Computed values

Fe<sub>3</sub>Pd<sub>5</sub> (space group Cmmm, orthorhombic), FM | r²SCAN | density of states within about 0.4 eV of the Fermi level: 0.703 states/eV per atom | spin polarisation near the Fermi level: -63.18 % | largest spin moment on one atom: 3.395 μB